First-principles data

compound & system & functional & remark & result \\
\hline
borosilicate glass with four B to 15 Si (modelled as Si30B8O72) & reaction Si-O + HCl → Si-Cl + H-O of one molecule with one Si-O bond, at one 1.61 Å bond picked as typical, with the attacked Si bonded to 4 O, and the leaving O to 2 Si at an angle of 144° to the bond, at the transition state & r2SCAN+rVV10 & the glass is a bond-switching model & distance between the attacked Si and the leaving O 1.95 Å; d(Si–Cl) between the attacked atom and the Cl from the molecule 2.24 Å; distance between the Cl of the molecule and the transferred H 2.41 Å; r(leaving O···transferred H) 0.98 Å \\
vitreous TiSi2O6 & reaction Si-O + H2O → Si-OH + H-O of one molecule with one Si-O bond, at one 1.61 Å bond picked as typical, with the attacked Si bonded to 4 O, and the leaving O to 2 Si at an angle of 155° to the bond, with the molecule beside it, before it reacts & r2SCAN+rVV10 & a learned potential made the glass; other bonds change too & distance between the attacked Si and the leaving O 1.62 Å; d(Si–O) between the attacked atom and the O from the molecule 3.32 Å; distance between the O of the molecule and the transferred H 0.97 Å; r(leaving O···transferred H) 2.83 Å \\
bond-switch-generated a-SiO2 of normal density & reaction Si-O + H2 → Si-H + H-O of one molecule with one Si-O bond, at one 1.62 Å bond picked for a low transition state, with the attacked Si bonded to 4 O, and the leaving O to 2 Si at an angle of 122° to the bond, in the product & r2SCAN+rVV10 & the glass is a bond-switching model; the attacked bond doesn't fully break & distance between the attacked Si and the leaving O 1.92 Å; separation between the Si under attack and the incoming molecule's attacking H 1.49 Å; distance between the attacking H of the molecule and the transferred H 2.20 Å; r(leaving O···transferred H) 0.99 Å \\